Calculated properties

When BaGaSb (#156) is calculated with r²SCAN, the a-axis lattice constant is 4.583 angstrom, the cell parameter along the c axis is 5.347 angstrom, the ρ is 5.615 g/cc and the average nearest-neighbor distance is 2.991 angstrom.
When zirconium germanate (#88) is calculated with r²SCAN, the a-axis lattice constant is 4.873 angstrom, the cell parameter along the c axis is 10.59 angstrom, the ρ is 6.017 g/cc, the average nearest-neighbor distance is 1.833 angstrom and the average distance from Zr to its 8 nearest neighbors is 2.210 angstrom. In experiments on ZrGeO4 (I41/a), a = 4.866, c = 10.55 Å (X-ray diffraction).